compound & theory & remark & reaction enthalpy at 298 K [kJ/mol] \\
\hline
the gas-phase protolysis GaH2(C2H5) + H2 → GaH3 + C2H6 & PW6B95-D3(BJ)//ωB97X-D3(BJ) & - & -31.2 \\
the gas-phase protolysis PtF6 + HCl → PtClF5 + HF & PW6B95-D3(BJ)//ωB97X-D3(BJ) & the same calculation in ωB97M-V missed its lab check on transition metals' reaction enthalpies; strong spin-orbit coupling is left out & -84.1 \\
ligand-exchange pathway from MoH$_2$(O)Cl$_2$ + BH$_3$ to MoH$_3$(O)Cl + BH$_2$Cl in the gas phase & PBE0-D3(BJ)//ωB97X-D3(BJ) & not checked against measurements & -12.2 \\
ligand-exchange pathway from Ti(CH$_3$)Cl$_3$ + AlH(CH$_3$)$_2$ to TiHCl$_3$ + Al(CH$_3$)$_3$ in the gas phase & r2SCAN-D4//ωB97X-D3(BJ) & not checked against measurements & 21.3 \\